- the reaction Si3H8* → SiH3SiH2SiH2* + H* on Si-terminated C54-TiSi2(111) precovered with 4.4 CH3CH(CH3)O per nm², 1.36 nm² cell: RPBE//rev-vdW-DF2 (remark: the surface itself rearranges; the layer rearranges into a higher form than its reference, and a lower one may exist; the layer has a lower arrangement that the search missed; the saddle has no imaginary mode on a rigid slab; counts from the reactant's rearranged layer; the top may be too high, as its layer is in a higher form than the reactant's; the search may have missed a lower arrangement of the layer; the barrier may be too low, as DFT didn't follow the whole path) reverse activation barrier from the separately adsorbed products 1.72 eV
- reaction IrCl* → Ir* + Cl* on Al/Ir-terminated IrAl(110) precovered with 6.8 Al(CH3) per nm², in-plane cell area 1.02 nm²: RPBE//rev-vdW-DF2 (remark: the layer rearranges into a higher form than its reference, and a lower one may exist; an adsorbed state may be short-lived; only an estimate, as no saddle converged; the top lies below the separated reactants or products) reverse activation barrier from the separately adsorbed products -0.27 eV
- dissociation of adsorbed SiH4 into adsorbed SiH3 and H on the Nb-covered, Si-terminated NbSi2(10-12) surface (16.9 Nb nm⁻²), in-plane cell area 1.53 nm²: RPBE//rev-vdW-DF2 (remark: the surface itself rearranges; the layer rearranges into a lower form than its reference; an adsorbed state may be short-lived; counts from the reactant's rearranged layer; the layer is metastable) reverse activation barrier from the separately adsorbed products 0.70 eV
- SiH4* → SiH3* + H*, Co/Si-terminated CoSi(100), 1.3 iPr-amd nm⁻² precoverage, 1.56 nm² cell, iPr-amd: N,N'-diisopropylacetamidinate: RPBE//rev-vdW-DF2 (remark: the saddle has no imaginary mode on a rigid slab; the saddle is mainly another motion than the bond's breaking) reverse activation barrier from the separately adsorbed products 0.51 eV, TS energy vs. gas-phase reactant -0.24 eV
- the reaction HCOOH* → CHOH* + O* on Ru(0001) precovered with 0.6 cymene per nm², 1.59 nm² cell, cymene: p-cymene: RPBE//rev-vdW-DF2 (remark: an adsorbed state may be short-lived) reverse activation barrier from the separately adsorbed products 0.95 eV
- Si2H6* → SiH3SiH2* + H* on F-precovered, Si-terminated tetragonal MoSi2(112) (16.9 F/nm²), in-plane cell area 1.24 nm²: optB88-vdW//rev-vdW-DF2 (remark: the same calculation in rev-vdW-DF2 missed its lab check on clean surfaces' barriers; the surface itself rearranges; the layer rearranges into a higher form than its reference, and a lower one may exist; the layer has a lower arrangement that the search missed; may include a further rebuilding of the surface) reverse activation barrier from the separately adsorbed products 0.73 eV
- the reaction SiH2Cl2* → SiH2Cl* + Cl* on Si-terminated Mo3Si(110) precovered with 3.0 CO per nm², 1.35 nm² cell: optB88-vdW//rev-vdW-DF2 (remark: the same calculation in rev-vdW-DF2 missed its lab check on clean surfaces' barriers) reverse activation barrier from the separately adsorbed products 0.44 eV, TS energy vs. gas-phase reactant -1.00 eV, ETS(covered) − ETS(clean), both relative to the gas phase 0.11 eV
- CH3CH2I(a) → CH3CHI(a) + H(a) on the Mo(110) surface with a preadsorbed bromine density of 5.3 atoms/nm², in-plane cell area 1.12 nm²: r2SCAN+rVV10//rev-vdW-DF2 (remark: the same calculation in rev-vdW-DF2 missed its lab check on clean surfaces' barriers; an adsorbed state may be short-lived; the layer rearranges into a higher form than its reference, and a lower one may exist; the path may rise further; only an estimate, as no saddle converged; further bonds break past the saddle; the top lies below the separated reactants or products) reverse activation barrier from the separately adsorbed products -1.87 eV
- the reaction NiCl2* → NiCl* + Cl* on Ni-terminated δ-Ni2Si(100) (axes b < a < c) precovered with 13.4 Si per nm², 1.05 nm² cell: RPBE//rev-vdW-DF2 (remark: the surface itself rearranges; the saddle is mainly another motion than the bond's breaking) reverse activation barrier from the separately adsorbed products 1.02 eV
- HCl(a) → Cl(a) + H(a) step on a tetragonal WSi2(112) slab with Si termination and a pre-existing N adlayer of 7.2 atoms per nm², in-plane cell area 1.24 nm²: r2SCAN+rVV10//rev-vdW-DF2 (remark: the same calculation in rev-vdW-DF2 missed its lab check on clean surfaces' barriers; the surface itself rearranges; the saddle has no imaginary mode on a rigid slab) reverse activation barrier from the separately adsorbed products 2.18 eV
- the reaction SiH3Cl* → SiH3* + Cl* on Si-terminated TaSi2(10-12) precovered with 7.9 CH3 per nm², 1.53 nm² cell: rev-vdW-DF2 (remark: this method missed its lab check on clean surfaces' barriers; the surface itself rearranges; the layer has a lower arrangement that the search missed; the barrier may be far too high, as the path may not begin at the reactant's lowest pose; the saddle has no imaginary mode on a rigid slab; further bonds break past the saddle) reverse activation barrier from the separately adsorbed products 1.68 eV
- Langmuir–Hinshelwood step BH3* + F* → BH2* + HF* on the (111) surface of Rh precovered with 11.9 F per nm², in-plane cell area 1.01 nm²: rev-vdW-DF2 (remark: this method missed its lab check on clean surfaces' barriers; an adsorbed state may be short-lived; only an estimate, as no saddle converged) reverse activation barrier from the separately adsorbed products 2.58 eV
- the reaction SiCl* → Cl* + Si* on Ru/Si-terminated CsCl-type RuSi(110) precovered with 6.2 P per nm², 0.97 nm² cell: optB88-vdW//rev-vdW-DF2 (remark: the same calculation in rev-vdW-DF2 missed its lab check on clean surfaces' barriers; the surface itself rearranges; the barrier may be too high, as the path starts above the reactants' lowest state) reverse activation barrier from the separately adsorbed products 0.05 eV
- CH3* → CH2* + H* reaction on CH3-precovered (5.2 CH3/nm²) NiSi(111) with Ni/Si termination, in-plane cell area 1.16 nm²: RPBE//rev-vdW-DF2 (remark: the layer rearranges into a higher form than its reference, and a lower one may exist) reverse activation barrier from the separately adsorbed products 0.40 eV
- reaction AlH(CH3)2* → Al(CH3)2* + H* on Al-terminated γ-TiAl(110) precovered with 17.5 F per nm², in-plane cell area 1.37 nm²: rev-vdW-DF2 (remark: this method missed its lab check on clean surfaces' barriers; the surface itself rearranges; the layer has a lower arrangement that the search missed; the barrier may be too high, as the path starts above the reactants' lowest state; the layer rearranges into a higher form than its reference, and a lower one may exist; the search may have missed a lower arrangement of the layer; may include a further rebuilding of the surface) reverse activation barrier from the separately adsorbed products 1.93 eV
- the reaction SiH2I2* → SiHI2* + H* on Si-terminated NiSi2(111) precovered with 8.7 Cl per nm², 1.15 nm² cell: r2SCAN+rVV10//rev-vdW-DF2 (remark: the same calculation in rev-vdW-DF2 missed its lab check on clean surfaces' barriers; the surface itself rearranges; an adsorbed state may be short-lived; the layer rearranges into a higher form than its reference, and a lower one may exist) reverse activation barrier from the separately adsorbed products 1.16 eV
- reaction SiH2Cl2* → SiH2Cl* + Cl* on Si-terminated PtSi(011) (axes b < a < c) precovered with 6.3 Cl per nm², in-plane cell area 1.58 nm²: optB88-vdW//rev-vdW-DF2 (remark: the same calculation in rev-vdW-DF2 missed its lab check on clean surfaces' barriers; the layer rearranges into a higher form than its reference, and a lower one may exist; the surface itself rearranges; the barrier may be too high, as the path starts above the reactants' lowest state) reverse activation barrier from the separately adsorbed products 1.68 eV
- reaction Si3H8* → SiH3SiHSiH3* + H* on Si-terminated MnP-type RhSi(011) (axes b < a < c) precovered with 4.4 PF3 per nm², in-plane cell area 1.58 nm²: r2SCAN+rVV10//rev-vdW-DF2 (remark: the same calculation in rev-vdW-DF2 missed its lab check on clean surfaces' barriers; an adsorbed state may be short-lived) reverse activation barrier from the separately adsorbed products 0.47 eV
- Rh(C2H4)2* ⟶ Rh(C2H4)* + C2H4* on Al/Rh-terminated RhAl(110) with an Al(CH3) areal density of 4.0 per nm², in-plane cell area 1.01 nm²: RPBE//rev-vdW-DF2 (remark: the layer rearranges into a lower form than its reference) reverse activation barrier from the separately adsorbed products 1.40 eV
- the reaction N2* → 2 N* on Ir(111) precovered with 7.8 NH per nm², 1.03 nm² cell: optB88-vdW//rev-vdW-DF2 (remark: the same calculation in rev-vdW-DF2 missed its lab check on clean surfaces' barriers; the layer has a lower arrangement that the search missed; the layer rearranges into a higher form than its reference, and a lower one may exist) reverse activation barrier from the separately adsorbed products 1.85 eV, TS energy vs. gas-phase reactant 3.22 eV, ETS(covered) − ETS(clean), both relative to the gas phase 1.28 eV
- SiH3Cl* → SiH2Cl* + H* elementary reaction on Si-terminated IrSi ((011) facet, axes b < a < c) with an Cl precoverage of 8.9 per nm², in-plane cell area 1.57 nm²: rev-vdW-DF2 (remark: this method missed its lab check on clean surfaces' barriers; the layer rearranges into a higher form than its reference, and a lower one may exist; the saddle has no imaginary mode on a rigid slab; DFT didn't follow the whole path) reverse activation barrier from the separately adsorbed products 1.64 eV
- the reaction AlH(CH3)2* → AlH(CH3)* + CH3* on Al-terminated RuAl(100) precovered with 22.3 Ru per nm², 1.07 nm² cell: rev-vdW-DF2 (remark: this method missed its lab check on clean surfaces' barriers; a bond is so stretched that an adsorbate may be little more than its pieces; the program warned about an electronic state; the surface itself rearranges; the layer rearranges into a lower form than its reference; the layer has a lower arrangement that the search missed; the layer is metastable; further bonds break past the saddle) reverse activation barrier from the separately adsorbed products 0.67 eV
- SiHCl3* → SiHCl2* + Cl* over Si-terminated CoSi2(111) in the presence of 3.6 CO per nm², in-plane cell area 1.12 nm²: RPBE//rev-vdW-DF2 reverse activation barrier from the separately adsorbed products 1.59 eV, TS energy vs. gas-phase reactant 1.83 eV, ETS(covered) − ETS(clean), both relative to the gas phase 0.29 eV